Computed values

We ran r2SCAN on a neutral Zn monovacancy (VZn) (next to 2 Se and 2 Te) in Cd4Se5TeZn2 [Cm, No. 8] (calculated in a cell of 36 atoms) and found that its average outward displacement of the defect's nearest neighbors is -0.122 Å and its maximum atomic displacement in the host lattice is 0.154 Å.

We ran r2SCAN on neutral antisite As on the In sublattice (AsIn) (next to 2 As and 2 P) in As3Ga4In2P3 [P1, No. 1] (calculated in a cell of 24 atoms) and found that its average outward displacement of the defect's nearest neighbors is -0.012 Å and its maximum atomic displacement in the host lattice is 0.231 Å.

We ran r2SCAN on neutral antisite Al on the Co sublattice (AlCo) in Al2Co [P4/mmm, No. 123] (calculated in a cell of 24 atoms) and found that its average outward displacement of the defect's nearest neighbors is 0.059 Å and its maximum atomic displacement in the host lattice is 0.121 Å.

We ran r2SCAN on a neutral Sc monovacancy (VSc) in Au2Mg3Sc2Zn [P-4m2, No. 115] (calculated in a cell of 32 atoms) and found that its average outward displacement of the defect's nearest neighbors is -0.212 Å and its maximum atomic displacement in the host lattice is 0.942 Å.

We ran r2SCAN on a neutral Pd monovacancy (VPd) (site 3 of 4) in NbPd9Ti2 [P4/mmm, No. 123] (calculated in a cell of 48 atoms) and found that its average outward displacement of the defect's nearest neighbors is -0.045 Å and its maximum atomic displacement in the host lattice is 0.053 Å.

We ran r²SCAN+D3(BJ) on a neutral Se monovacancy (v_Se) (site 3 of 4) in MoS2Se2V [Pm, No. 6] (calculated in a cell of 24 atoms) and found that its average outward displacement of the defect's nearest neighbors is 0.230 Å and its maximum atomic displacement in the host lattice is 0.599 Å.

We ran r2SCAN on a neutral Ru monovacancy (VRu) (site 1 of 2) in AuRu2Y5 [Fmmm, No. 69] (calculated in a cell of 32 atoms) and found that its average outward displacement of the defect's nearest neighbors is 0.044 Å and its maximum atomic displacement in the host lattice is 0.103 Å.

We ran r2SCAN on neutral antisite Mo on the W sublattice (MoW) in ordered W0.5Mo1.5N [P-4m2, No. 115] (calculated in a cell of 24 atoms) and found that its average outward displacement of the defect's nearest neighbors is 0.073 Å and its maximum atomic displacement in the host lattice is 0.223 Å.

We ran HSE06 on neutral antisite Zn on the Hg sublattice (ZnHg) in HgSTe3Zn3 [Amm2, No. 38] (calculated in a cell of 32 atoms) and found that its average outward displacement of the defect's nearest neighbors is -0.154 Å and its maximum atomic displacement in the host lattice is 0.168 Å.

When a neutral Ga monovacancy (VGa) in Ga2InN4Sc [C2/m, No. 12] (calculated in a cell of 32 atoms) is calculated with r2SCAN, the average outward displacement of the defect's nearest neighbors is 0.172 Å and the maximum atomic displacement in the host lattice is 0.224 Å.

We ran r2SCAN on a neutral Zr monovacancy (VZr) (site 1 of 3) in Al12NbZr3 [P4mm, No. 99] (calculated in a cell of 64 atoms) and found that its average outward displacement of the defect's nearest neighbors is -0.066 Å and its maximum atomic displacement in the host lattice is 0.131 Å.

We ran r2SCAN on a neutral At vacancy in TlAt [Fm-3m] (32-atom cell) and found that its average outward displacement of the defect's nearest neighbors is 0.058 Å and its maximum atomic displacement in the host lattice is 0.058 Å.